NH$_3$-aided reaction of Si(NH$_2$)$_3$-N(SiH$_3$)$_2$ (SiN cluster model) with liquid water to break the Si-N bond, 3 extra explicit H2O, [etchant] = 1 M, associative pathway by LC-ωPBE-D3(BJ)/SMD//B3LYP-D4 (remark: this method missed its lab check; the change with temperature is unreliable; ωB97M-V's Si-N barriers are far below those from measured etch rates) -> log10(k$_{Eyring}$/s⁻¹) per bond at 80 °C with 1 mol/L etchant 0.9
aqueous cleavage of the Si-Si bond of SiH3-SiH3 (a cluster model of silicon) by water, extra explicit H2O: 3, medium: pure water, mechanism: direct with no adduct by r²SCAN-D4/SMD//B3LYP-D4 (remark: this method missed its lab check; the change with temperature is unreliable) -> log₁₀(k$_{TST}$/s⁻¹) per bond (pure H₂O, 80 °C) -6.7, log₁₀(k$_{TST}$/s⁻¹) per bond (pure H₂O, 160 °C) -4.4
H$_3$PO$_4$-aided reaction of Si(NHSiH$_3$)$_2$(OH)-NHSiH$_3$ (SiN cluster model) with liquid water to break the Si-N bond, 3 extra explicit H2O, [etchant] = 1 M, associative pathway by LC-ωPBE-D3(BJ)/SMD//B3LYP-D4 (remark: this method missed its lab check; the change with temperature is unreliable; ωB97M-V's Si-N barriers are far below those from measured etch rates) -> log10(k$_{Eyring}$/s⁻¹) per bond at 80 °C with 1 mol/L etchant 3.8, log10(k$_{Eyring}$/s⁻¹) per bond at 160 °C with 1 mol/L etchant 3.3
acid hydrolysis of the Si–N bond in the silicon nitride cluster model Si(NH$_2$)$_2$F-N(SiH$_3$)$_2$ by H$_3$O⁺ in aqueous solution, 3 extra explicit H2O, [etchant] = 1 M, associative pathway by LC-ωPBE-D3(BJ)/SMD//B3LYP-D4 (remark: this method missed its lab check; the change with temperature is unreliable; probably overstates the barrier, as another protonated group would leave first; ωB97M-V's Si-N barriers are far below those from measured etch rates) -> log10(k$_{Eyring}$/s⁻¹) per bond at 80 °C with 1 mol/L etchant 6.1, log10(k$_{Eyring}$/s⁻¹) per bond at 160 °C with 1 mol/L etchant 6.6
Si(OSiH$_3$)$_2$(OH)–OSiH$_3$ + H2O (aqueous Si–O cleavage assisted by H$_2$SO$_4$, SiO$_2$ cluster model), associative mechanism, 3 additional explicit waters, preformed etchant complex at 1 mol/L by PBE0-D3(BJ)/SMD//B3LYP-D4 (remark: this method missed its lab check; the change with temperature is unreliable) -> log₁₀(k$_{TST}$/s⁻¹) per bond (80 °C, [preassociated etchant] = 1 M) -0.3, log₁₀(k$_{TST}$/s⁻¹) per bond (160 °C, [preassociated etchant] = 1 M) 0.1
Si–H bond cleavage by water, assisted by aqueous H$_3$PO$_4$, in Si(SiH$_3$)$_3$-H (a cluster model of Si), 3 more waters included explicitly, 1 mol dm⁻³ etchant, proceeds directly with no adduct by ωB97M-V/C-PCM//B3LYP-D4 (remark: this method missed its lab check; the change with temperature is unreliable) -> log10(k$_{Eyring}$/s⁻¹) per bond at 80 °C with 1 mol/L etchant -12.1, log10(k$_{Eyring}$/s⁻¹) per bond at 160 °C with 1 mol/L etchant -9.4
aqueous cleavage of the Si-O bond of Si(OSiH3)3-OH (a cluster model of SiO2) by OH⁻, 3 extra explicit H2O, [etchant] = 1 M, associative pathway by LC-ωPBE-D3(BJ)/SMD//B3LYP-D4 (remark: this method missed its lab check; the change with temperature is unreliable) -> log10(k$_{Eyring}$/s⁻¹) per bond at 80 °C with 1 mol/L etchant 1.7
H$_3$PO$_4$-induced splitting of Sc(OH)$_2$(H$_2$O)-NHSc(OH)$_2$(H$_2$O) (ScN model cluster) at its Sc–N bond under aqueous conditions, extra explicit waters: 3, etchant: 1 M, path: new group binds to the metal first by ωB97M-V/C-PCM//B3LYP-D4 (remark: this method missed its lab check; the change with temperature is unreliable; rough, as its top isn't a saddle; the metal has fewer neighbors than in many solids, so may react far more easily than its film; the metal may hold too few waters; ωB97M-V's barriers on metals are below measured ones; forms with a further bridge, which can be much lower, were left out) -> log10(k$_{Eyring}$/s⁻¹) per bond at 80 °C with 1 mol/L etchant 3.4, log10(k$_{Eyring}$/s⁻¹) per bond at 160 °C with 1 mol/L etchant 4.9